| crystal | case | functional | remark | Ta–H bond length [Å] | min. Ta-Ta bond distance [Å] | d_max(Ta–Ta) [Å] |
|---|---|---|---|---|---|---|
| Ta(110) (clean surface) | surface Ta atom (bonded to H and 10 Ta; level with the adsorbate-free surface's top heavy atom) beside the adsorbed product of the step Hf(NMe2)4 → Hf(NMe2)3* + NMe2*, adsorbate coverage of 0.81 per nm² | r2SCAN+rVV10 | the product may have lower forms | 2.29 | 2.77 | 3.42 |